Simulation summary

When HfZrF8 in C222 is calculated with LDA (remark: doubtful), the electron band mass is 4.01 m_0.

We ran PBEsol on a two-dimensional (2D) nanosheet of SnO (tin(II) oxide) (uniaxial strain of -3% parallel to the shortest primitive vector) and found that its electron band mass is 0.98 m_0.

We ran MS2 on BaAl2HfO6 in P4/mmm and found that its electron band mass is 0.54 m_0.

We ran PBEsol on In2GaAlO6 in Cm and found that its electron band mass is 0.21 m_0.